Simulation summary

ωB97X-D3(BJ) predicts that the gas-phase TaH3F2···BH3 adduct formed prior to ligand exchange to TaH4F and BH2F (multiplicity: singlet) has an order of the additional hydrogen-boron bond between the two reacting species from Mayer analysis of 0.61 and a net charge of the first reactant fragment from Hirshfeld population analysis of 0.07 e.
ωB97X-D3(BJ) predicts that the gas-phase RhHCl2···BH3 adduct formed prior to ligand exchange to RhH2Cl and BH2Cl (triplet electronic state) has an order of the additional hydrogen-boron bond between the two reacting species from Mayer analysis of 0.58, a net charge of the first reactant fragment from Hirshfeld population analysis of 0.05 e and a fragment spin population of reactant 1 of 1.78.